DFT results

BAl$_{4}$Sb$_{5}$ [I$\bar{4}$] was studied in PBEsol, where its elastic modulus C$_{13}$ equals 44.83 GPa, its elastic modulus C$_{33}$ equals 95.07 GPa, its elastic modulus C$_{44}$ equals 43.41 GPa, its ν$_{H}$ equals 0.262, its empirically estimated Vickers hardness equals 5.193 GPa and its longitudinal sound velocity v$_{l}$ (polycrystalline) equals 4.838 km s⁻¹.
Within WC, BaMo$_{2}$O$_{4}$ [Imma] is found to have a computed E$_{gap}$ of 0.39 eV.
Within LDA, HfSn$_{2}$Se$_{6}$ [C2/m] is found to have a density of states within about 0.2 eV of the Fermi energy of 0.135 states/eV per atom.
SrSn2Sb2 [R-3m] was studied in r2SCAN, where its E$_{f}$ equals -0.42 eV per atom.
Cs3KH4 [Pm-3m] was studied in HSE06, where its directional harmonic mean hole mass ⟨1/m$_{h}$*⟩⁻¹ equals 0.676 m₀, its polycrystalline shear modulus in the Voigt-Reuss-Hill approximation equals 7.56 GPa, its polycrystalline Young's modulus (Hill) equals 18.23 GPa, its elastic modulus C$_{11}$ equals 23.36 GPa, its elastic modulus C$_{12}$ equals 3.83 GPa and its elastic modulus C$_{44}$ equals 6.36 GPa.
Within GLLB-SC, zinc-blende BeS (ε$_{biax}$ = -1.5% in the (111) plane) is found to have a computed smallest direct gap of 7.289 eV.
Within OFR2, Ti$_{3}$Nb$_{3}$Ir$_{2}$ [Pmm2] is found to have a density of states within about 0.2 eV of the Fermi energy of 0.886 states/eV per atom.
Within PBEsol+U, MgPb$_{3}$S$_{4}$ [C2/m] is found to have an atomic volume of 23.7 Å³/atom.
AgGaCl$_{3}$Br [P1] (+2% uniaxial deformation along [100], cell otherwise fixed) was studied in PBEsol (remark: without LO-TO splitting), where its highest phonon wavenumber at q = 0 (without LO–TO splitting) equals 352 1/cm.
Ca$_{2}$HgPb [Fm$\bar{3}$m] was studied in TPSS, where its atomic volume equals 28.7 Å³/atom.
Ti$_{7}$Cr [Cmmm] was studied in MS1, where its computed E$_{gap}$ equals 0.00 eV.
ordered Hf$_{1.5}$Ti$_{0.5}$Pd [P4mm] was studied in PBEsol, where its density of states within about 0.2 eV of the Fermi energy equals 0.656 states/eV per atom, its polycrystalline shear modulus in the Voigt-Reuss-Hill approximation equals 62.60 GPa, its polycrystalline Young's modulus (Hill) equals 164.8 GPa, its elastic modulus C$_{11}$ equals 237.1 GPa, its elastic modulus C$_{12}$ equals 97.16 GPa and its elastic modulus C$_{13}$ equals 126.0 GPa.
Hf2VSSe5 [P3m1] (on the lattice of Hf2SnSSe5) was studied in r2SCAN+rVV10, where its mean nearest-neighbour distance equals 2.616 angstrom and its average of the 6 shortest interatomic distances from the V site equals 2.573 angstrom.
Within LDA (VWN), SrNiAgGa [R3m] is found to have a computed E$_{gap}$ of 0.00 eV.
Within WC, PdAuAgIn [P42/mmc] is found to have an atomic volume of 17.0 Å³/atom.
NiAu3 [P4/mmm] was studied in r2SCAN, where its ρ(300 K) equals 3.4 μΩ-cm.